calcium lanthanum titanium nitride (Ca3La2Ti2N6) in I4/mmm, No. 139
functional: the learned potential PET-MAD, at its own relaxed structure and not DFT's
equilibrium volume predicted by a machine-learned interatomic potential: 18.44 Å^3/atom
E_form (relaxed and evaluated with an ML potential): -1.279 eV/atom
energy above the convex hull after relaxation with a machine-learned potential alone: 248 meV atom⁻¹

ZrH3 in R-3c
functional: r²SCAN
E_f: -0.28 eV/atom

gadolinium manganese chloride (Gd2Mn2Cl) in R-3m, No. 166
functional: GGA-PBE
mass density: 6.35 g/cm³
energy above the lowest-energy combination of other phases: 26 meV atom⁻¹
cohesion energy: 3.93 eV/atom
Fermi-level density of states: 0.46 per eV per atom

TlFe3Te3 in P63/m
functional: GGA-PBE
magnetic moment: 0.88 μB per atom